Simulation summary

triclinic Au2Tl2I3Br5 [P1], -1.5% (001) biaxial strain by rVV10 -> frequency of the lowest Γ-point optical mode (negative values denote imaginary frequencies) 22.48 cm^-1
M'-type lutetium tantalate, +2.4% (100) biaxial strain by DD-RSH-CAM -> calculated E_gap 7.16 eV